compound; theory; remark; E_TS − E_IS, with the adsorbed reactant as initial state [eV]
surface dissociation step CH3O* + * → CH3* + O* on Co/Si-terminated CoSi2(110); rev-vdW-DF2; this method missed its lab check; 1.30